{"compound": "AlScIn2N4", "space_group": "#12", "method": "PET-OMat-S+D3(BJ) (machine-learned potential)", "bulk modulus [GPa]": 196}
{"compound": "Sn5SiP6", "space_group": "#8", "method": "rVV10", "bulk modulus [GPa]": 36}
{"compound": "K4H4TeS3", "space_group": "P1", "method": "DFT-PBEsol", "bulk modulus [GPa]": 17}
{"compound": "BaCaAuSb", "space_group": "#216", "method": "PET-OMAD-S (machine-learned potential)", "bulk modulus [GPa]": 41}
{"compound": "AgInGa4TeS3Se4", "space_group": "#8", "method": "DFT-PBEsol", "bulk modulus [GPa]": 39}
{"compound": "CdZn3O4", "space_group": "Amm2", "method": "DFT-PBEsol", "bulk modulus [GPa]": 120}
{"compound": "PtGaSi", "space_group": "F-43m", "method": "PET-MAD-S 1.6 (machine-learned potential)", "bulk modulus [GPa]": 129}
{"compound": "Pd5Pt3Si4", "space_group": "#121", "method": "DFT-PBEsol", "bulk modulus [GPa]": 199}
{"compound": "NiAu2Zn", "space_group": "#99", "method": "PET-OMat-S (machine-learned potential)", "bulk modulus [GPa]": 135}
{"compound": "FrCs3I4", "space_group": "#65", "method": "PET-MAD-S 1.6 (machine-learned potential)", "bulk modulus [GPa]": 8}
{"compound": "In2AlSb3", "space_group": "#8", "method": "DFT-PBEsol", "bulk modulus [GPa]": 58}
{"compound": "Mn3Ni2", "space_group": "#123", "method": "DFT-r2SCAN", "remark": "doubtful", "bulk modulus [GPa]": 122}
{"compound": "Co5Pt", "space_group": "#65", "method": "DFT-PBEsol", "bulk modulus [GPa]": 244}
{"compound": "InAlO3", "space_group": "#11", "method": "DFT-PBEsol", "bulk modulus [GPa]": 141}
{"compound": "LaTiPt2Ge2", "space_group": "#164", "method": "DFT-HSE06", "bulk modulus [GPa]": 133}
{"compound": "PdCuAl2", "space_group": "#123", "method": "DFT-HSE06", "bulk modulus [GPa]": 146}
{"compound": "YTi2N3", "space_group": "#164", "method": "DFT-PBEsol", "bulk modulus [GPa]": 246}
{"compound": "ZrMoSi", "space_group": "Fmmm", "method": "DFT-PBEsol", "bulk modulus [GPa]": 180}
{"compound": "InGa2Sb3", "space_group": "I-4m2", "method": "DFT-PBEsol", "bulk modulus [GPa]": 48}
{"compound": "Hg6S3Se2Te", "space_group": "P3m1", "method": "Stillinger-Weber (force field)", "bulk modulus [GPa]": 56}
{"compound": "AgCuGa", "space_group": "P-6m2", "method": "SevenNet-0 (machine-learned potential)", "bulk modulus [GPa]": 90}
{"compound": "Hg2Zn3Se4Te", "space_group": "#160", "method": "BEEF-vdW", "bulk modulus [GPa]": 43}
{"compound": "InGa5As6", "space_group": "#157", "method": "DFT-PBEsol", "bulk modulus [GPa]": 67}
{"compound": "CaAuMnSi2", "space_group": "#119", "method": "MACE-MPA-0 (machine-learned potential)", "bulk modulus [GPa]": 79}